First-principles data

With r2SCAN, we obtain for a H–W defect pair (H_i–W_Hf) in baddeleyite-type HfO2 (charge 0, C1 symmetry, atom: the defect's H, with 1 W and 1 Hf as neighbours) a single-atom spring constant k_max along the stiffest direction with all other atoms clamped of 17.1 eV/Å², an on-site IFC (intermediate axis, other atoms fixed) of 5.66 eV/Å², a smallest eigenvalue of the on-site force-constant matrix with all other atoms held fixed of 4.01 eV/Å² and a harmonic zero-point energy difference (H minus D) of 80 meV.
With r2SCAN, we obtain for a H–O defect pair (H_i–O_P) in cubic InP [F-43m] (charge +2, Cs symmetry, atom: the defect's H, with 1 O as neighbours) (remark: the structure may be metastable in r2SCAN) a single-atom spring constant k_max along the stiffest direction with all other atoms clamped of 45.6 eV/Å², an on-site IFC (intermediate axis, other atoms fixed) of 3.05 eV/Å², a smallest eigenvalue of the on-site force-constant matrix with all other atoms held fixed of 1.33 eV/Å² and a harmonic zero-point energy difference (H minus D) of 88 meV.
With r2SCAN, we obtain for a La–C defect pair (La_Zr–C_O) in ordered Hf0.5Zr0.5O2 [Pc] (polar orthorhombic phase, Hf and Zr in alternate (001) planes, charge +1, at a 4-fold site of O, C1 symmetry, atom: the defect's C, with 2 O, 2 Hf, 1 Zr and 1 La as neighbours) (remark: the structure may be metastable in r2SCAN) a single-atom spring constant k_max along the stiffest direction with all other atoms clamped of 27.0 eV/Å², an on-site IFC (intermediate axis, other atoms fixed) of 19.5 eV/Å² and a smallest eigenvalue of the on-site force-constant matrix with all other atoms held fixed of 11.8 eV/Å².
Calculations on a H–vacancy defect pair (H_i–Va_O) in bixbyite Sc2O3 (charge 0, C1 symmetry, atom: the defect's H, with 4 Sc as neighbours) with r2SCAN (remark: the H fills the vacancy) yield a single-atom spring constant k_max along the stiffest direction with all other atoms clamped of 6.13 eV/Å², an on-site IFC (intermediate axis, other atoms fixed) of 3.59 eV/Å², a smallest eigenvalue of the on-site force-constant matrix with all other atoms held fixed of 1.64 eV/Å² and a harmonic zero-point energy difference (H minus D) of 53 meV.
With r2SCAN, we obtain for N on the O site (N_O) in θ-Al2O3 [C2/m] (charge +2, at a 3-fold site of O, C1 symmetry, atom: the defect's N, with 1 O and 2 Al as neighbours) a single-atom spring constant k_max along the stiffest direction with all other atoms clamped of 34.0 eV/Å², an on-site IFC (intermediate axis, other atoms fixed) of 21.2 eV/Å² and a smallest eigenvalue of the on-site force-constant matrix with all other atoms held fixed of 7.95 eV/Å².
With r2SCAN, we obtain for a vacancy of Zn next to interstitial H in zinc-blende ZnS [F-43m] (charge -1, C3v symmetry, atom: the defect's H, with 1 S as neighbours) a single-atom spring constant k_max along the stiffest direction with all other atoms clamped of 22.5 eV/Å², an on-site IFC (intermediate axis, other atoms fixed) of 1.14 eV/Å², a smallest eigenvalue of the on-site force-constant matrix with all other atoms held fixed of 1.13 eV/Å² and a harmonic zero-point energy difference (H minus D) of 64 meV.
Calculations on Mg on Si's site next to P on Si's site in 4H-SiC [P63mc] (4H polytype, charge +1, C1 symmetry, atom: the defect's P, with 4 C as neighbours) with r2SCAN yield a single-atom spring constant k_max along the stiffest direction with all other atoms clamped of 35.8 eV/Å², an on-site IFC (intermediate axis, other atoms fixed) of 29.5 eV/Å² and a smallest eigenvalue of the on-site force-constant matrix with all other atoms held fixed of 28.8 eV/Å².
Calculations on N on the Se site (N_Se) in zincblende ZnSe (charge -1, Td symmetry, atom: the defect's N, with 4 Zn as neighbours) with r2SCAN yield a single-atom spring constant k_max along the stiffest direction with all other atoms clamped of 14.1 eV/Å², an on-site IFC (intermediate axis, other atoms fixed) of 14.1 eV/Å² and a smallest eigenvalue of the on-site force-constant matrix with all other atoms held fixed of 14.1 eV/Å².